Simulation summary

Compound, Theory, Remark, Work of separation [J/m²]
Zr2Ni(101)/LiNbO3(11-20) interface, r2SCAN+rVV10, this method failed a lab check: work of separation, 2.36